HSE06 hybrid DFT predicts that Sr4NiCoFe2O12 in Cm has a sizes of the largest moments within atomic spheres (Fe) of 3.30 μB, a sizes of the largest moments within atomic spheres (Co) of 2.56 μB, a sizes of the largest moments within atomic spheres (Ni) of 1.19 μB and a sizes of the largest moments within atomic spheres (O) of 0.19 μB.
HSE06 hybrid DFT predicts that monoclinic CuCoF₆ in C2/m has a sizes of the largest moments within atomic spheres (Co) of 3.15 μB, a sizes of the largest moments within atomic spheres (Cu) of 1.27 μB and a sizes of the largest moments within atomic spheres (F) of 0.21 μB.
HSE06 hybrid DFT predicts that triclinic RbCu₂HfCl₈ in P1̄ has a sizes of the largest moments within atomic spheres (Cu) of 0.35 μB.
HSE06 hybrid DFT predicts that Cs2NaYbBr6 in Fm-3m has a sizes of the largest moments within atomic spheres (Yb) of 0.98 μB.
HSE06 hybrid DFT gives Ba2ZnFe2F14 in Pc a sizes of the largest moments within atomic spheres (Fe) of 4.01 μB and a sizes of the largest moments within atomic spheres (F) of 0.65 μB.
HSE06 hybrid DFT gives orthorhombic Sr₂AlZrS₅ in Cmc2₁ a sizes of the largest moments within atomic spheres (Zr) of 0.14 μB.
HSE06 hybrid DFT gives tetragonal BaMn₂CmO₅ in P4/mmm a sizes of the largest moments within atomic spheres (Cm) of 6.54 μB and a sizes of the largest moments within atomic spheres (Mn) of 3.73 μB.
HSE06 hybrid DFT predicts that trigonal Mn₂PtO₆ in P321 has a sizes of the largest moments within atomic spheres (Mn) of 2.62 μB.
HSE06 hybrid DFT predicts that FeAlO3 in R-3 has a sizes of the largest moments within atomic spheres (Fe) of 3.99 μB and a sizes of the largest moments within atomic spheres (O) of 0.19 μB.
HSE06 hybrid DFT predicts that CsMoF6 in Immm has a sizes of the largest moments within atomic spheres (Mo) of 0.53 μB.
HSE06 hybrid DFT gives monoclinic FeCoP₄ in P2/m a sizes of the largest moments within atomic spheres (Fe) of 0.77 μB and a sizes of the largest moments within atomic spheres (Co) of 0.70 μB.
HSE06 hybrid DFT gives C8H14CuN4O6 in P21 a sizes of the largest moments within atomic spheres (Cu) of 0.73 μB.